First-principles data

Compound; Space group; Theory; Remark; Result
tetragonal ThOSe (001)/cubic Ge (100); -; r2SCAN+rVV10; -; "W_sep 0.891 J/m²; shortest interatomic distance across the interface 3.11 Å; interfacial dipole 0.463 eV"
orthorhombic Pd2B (110)/hexagonal Hf5Si3 (10-11); -; r2SCAN+rVV10; -; "W_sep 3.81 J/m²; shortest interatomic distance across the interface 2.43 Å; contact potential difference Φ(Pd2B) − Φ(Hf5Si3) 0.748 eV"
orthorhombic SrV2O6 (100)/trigonal MgI2 (0001); -; r2SCAN+rVV10; -; "W_sep 0.102 J/m²; shortest interatomic distance across the interface 3.14 Å; interfacial dipole 0.0552 eV"
orthorhombic K2S3 (010)/cubic SrO (100) heterostructure; -; r2SCAN+rVV10 with HSE06 band edges; -; "VBM of K2S3 relative to SrO 0.751 eV; CBM of K2S3 relative to SrO -1.66 eV"
D019 Ti3Al (0001)/tetragonal InGaP2 (100) [zincblende (110)] stack; -; r2SCAN+rVV10 with HSE06 band edges; this method failed a lab check: a barrier's change between two metals on one substrate; "Ec − EF at the interface 0.647 eV; EF − Ev at the interface 1.13 eV"
P-43m Cu3TaTe4(100) on Fm-3m NaBr(100); -; r2SCAN+rVV10; -; "W_sep 0.477 J/m²; shortest interatomic distance across the interface 2.62 Å; interfacial dipole 0.309 eV"
cubic CdTe (110)/cubic BeSe (110); -; r2SCAN+rVV10; -; "W_sep 0.152 J/m²; shortest interatomic distance across the interface 2.64 Å; interfacial dipole -0.343 eV"
Pbcm CaNb2O4(100) on P63/mmc YCuO2(11-20); -; r2SCAN+rVV10; -; "W_sep 1.42 J/m²; shortest interatomic distance across the interface 2.08 Å; interfacial dipole 1.46 eV"
a-HfO2–MnTa interface; -; r2SCAN; "a learned potential made the glass; this method failed a lab check: effective work function on HfO₂"; Φm,eff 3.84 eV
OSc4Zr; C2/c, no. 15; r2SCAN; -; first-step mass gain due to Mg uptake 8.5 %
junction between In0.1875Al0.125Ga0.6875As0.5P0.5 and In0.1875Ga0.8125As0.8125P0.1875, pseudomorphic on GaAs(001); -; HSE06 + spin-orbit coupling; -; "CBM of In0.1875Ga0.8125As0.8125P0.1875 relative to In0.1875Al0.125Ga0.6875As0.5P0.5 -0.308 eV; VBM of In0.1875Al0.125Ga0.6875As0.5P0.5 relative to In0.1875Ga0.8125As0.8125P0.1875 -0.238 eV; theoretical band gap Eg of In0.1875Al0.125Ga0.6875As0.5P0.5 1.78 eV; theoretical band gap Eg of In0.1875Ga0.8125As0.8125P0.1875 1.23 eV"
cubic AlP (110)/hexagonal Ba4Ta2O9 (0001); -; r2SCAN+rVV10; -; "W_sep 0.801 J/m²; shortest interatomic distance across the interface 1.77 Å; interfacial dipole 2.72 eV"
tetragonal SrNb4O6 (001)/cubic TaN (100); -; r2SCAN+rVV10; -; "W_sep 1.26 J/m²; shortest interatomic distance across the interface 2.37 Å; contact potential difference Φ(SrNb4O6) − Φ(TaN) -0.183 eV"
cubic V3Sn (100)/rhombohedral MgCN2 (01-12); -; r2SCAN+rVV10; -; "shortest interatomic distance across the interface 2.08 Å; interfacial dipole 0.746 eV"
trigonal HfSe2 (0001)/anosovite-type Ta3N5 (001) heterostructure; -; r2SCAN+rVV10 with HSE06 band edges; -; "VBM of HfSe2 relative to Ta3N5 -0.660 eV; CBM of HfSe2 relative to Ta3N5 -1.90 eV"
tetragonal InGaAs2 (100) [zincblende (110)]/monoclinic Pb2O3 (10-1), lattice match 2; -; r2SCAN+rVV10; -; "W_sep 1.58 J/m²; shortest interatomic distance across the interface 1.81 Å; interfacial dipole 0.126 eV"